wurtzite Al0.75Sc0.25N doped with Zr (6.25% of cation sites), charge-compensated by cation vacancies (2.08% of cation sites), (0001) film, equibiaxial strain -1%, one SQS realization (Al32Sc12Zr3N48), single polarization domain | DFT-r2SCAN (remark: the same calculation in r2SCAN+rVV10 missed its lab check) | piezoelectric constant d33,f of a clamped film (along its normal) 10.58 pm/V
Lu-doped polar orthorhombic ZrO2 (Pca2₁) with Lu on 6.25% of cation sites and charge-compensating vacancies on 1.56% of O sites, (111)-oriented film, ε = -2% (biaxial), one Zr30Lu2O63 special quasirandom structure, monodomain, x1 along the long cell axis, x3 along P referenced to fluorite | r2SCAN+rVV10 (remark: not checked against measurements) | piezoelectric constant d33,f of a clamped film (along its normal) -3.40 pm/V
Gd-doped wurtzite AlN with Gd on 33.3% of cation sites, (0001) film, equibiaxial strain +3%, one SQS realization (Al32Gd16N48), single polarization domain | DFT (LDA) (remark: the same calculation in r2SCAN+rVV10 missed its lab check) | piezoelectric constant d33,f of a clamped film (along its normal) 12.34 pm/V
wurtzite Zn0.67Mg0.33O with Sn on 2.08% of the cation sites and compensating vacancies on 2.08% of the cation sites, stress-free, one quasi-random Zn30Mg16SnO48 cell, single domain | DFT-r2SCAN (remark: the same calculation in r2SCAN+rVV10 missed its lab check; linear only in small strains; functionals disagree widely) | piezoelectric constant d33,f of a clamped film (along c) 13.80 pm/V